First-principles data

Task: estimate the rev-vdW-DF2//r²SCAN+rVV10 result for the reaction O-H* + HfCp(NMe2)3 → O-Hf(C5H5)(NMe2)2* + HNMe2 (HfCp(NMe2)3 = (cyclopentadienyl)tris(dimethylamido)hafnium) at a full inhibitor layer of 1-hexyne (bound by BuCCH + OH* → C6H9* + H2O; 5.0 per nm²) on amorphous HfO2 with 6.7 OH per nm² (1.19 nm² cell) (remark: not checked against measurements; from a constrained structure, not a true saddle; one patch of a glass that a learned potential made).
Answer: apparent activation energy relative to the separated reactants 7.37 eV, activation energy Ea referenced to the adsorbed state 8.12 eV and increase in TS energy caused by the inhibitor, relative to the uninhibited surface, each at its best site 8.77 eV